elemental silicon, Mg_Si, charge +1, spin 3/2, about Td symmetry, nucleus: Si with 4 Si at 2.33 to 2.36 Å, 3.9 Å from the atom with the most spin, mean of 12 alike by PBEsol on HSE06 geometries (remark: a mean over unlike nuclei or directions; the isotropic part lacks core polarization) -> A_iso(²⁹Si) 0.47 MHz, axial spin-dipolar term b of the ²⁹Si A-tensor (A∥ = a_iso + 2b) -1.02 MHz
4H-SiC (P63mc), O on C's site next to O on C's site, 4H polytype, charge -1, spin 1/2, on the hexagonal site of C and the hexagonal site of C, about C1 symmetry, nucleus: Si with 3 C at 1.94 to 1.98 Å and 1 Si at 2.35 Å, 2.9 Å from the atom with the most spin by HSE06 (remark: the isotropic part lacks core polarization) -> A_iso(²⁹Si) -6.55 MHz, axial spin-dipolar term b of the ²⁹Si A-tensor (A∥ = a_iso + 2b) -7.87 MHz
beta-trisilicon tetranitride (P6_3/m, #176), (C_Si + C_Si) complex, charge +1, spin 1/2, about Cs symmetry, nucleus: Si with 4 N at 1.73 to 1.79 Å, 1.79 Å from the atom with the most spin by DD-PBE0 on HSE06 geometries (remark: the isotropic part lacks core polarization) -> A_iso(²⁹Si) 34.3 MHz, axial spin-dipolar term b of the ²⁹Si A-tensor (A∥ = a_iso + 2b) -0.63 MHz
hafnon (hafnium(IV) silicate), (H_i + V_O) complex, charge 0, spin 1/2, about Cs symmetry, nucleus: Si with 4 O at 1.62 to 1.63 Å, 3.6 Å from the atom with the most spin by PBEsol on HSE06 geometries (remark: this charge is never the stable one; the isotropic part lacks core polarization) -> A_iso(²⁹Si) -54.3 MHz, axial spin-dipolar term b of the ²⁹Si A-tensor (A∥ = a_iso + 2b) -0.86 MHz
zinc-blende SiGe (F-43m, #216), (V_Si + B_Si) complex, an ordered alloy, charge -1, spin 1, about Cs symmetry, nucleus: Si with 4 Ge at 2.40 to 2.41 Å, 6.19 Å from the atom with the most spin, mean of 2 alike by PBEsol on HSE06 geometries (remark: the isotropic part lacks core polarization) -> A_iso(²⁹Si) -5.76 MHz, axial spin-dipolar term b of the ²⁹Si A-tensor (A∥ = a_iso + 2b) -1.07 MHz
α-quartz SiO2 (P3221), F on O's site next to F on O's site, charge -1, spin 1/2, about C1 symmetry, nucleus: Si with 1 F at 1.65 Å, 2 O at 1.70 Å and 1 Si at 2.35 Å, part of the defect and with the most spin by r²SCAN on HSE06 geometries (remark: this charge is never the stable one; the isotropic part lacks core polarization) -> A_iso(²⁹Si) -589 MHz, axial spin-dipolar term b of the ²⁹Si A-tensor (A∥ = a_iso + 2b) -41.6 MHz